First-principles data

* Ag2NiI4 (Fmm2, orthorhombic): HSE06 calculated Eg (direct) 2.04 eV, calculated energy gap including spin-orbit interaction 1.78 eV
* CaMnSbO6 (P-31c, trigonal): r2SCAN+U logarithmic volume derivative of the magnetic moment 0.39, bulk modulus of elasticity 98.8 GPa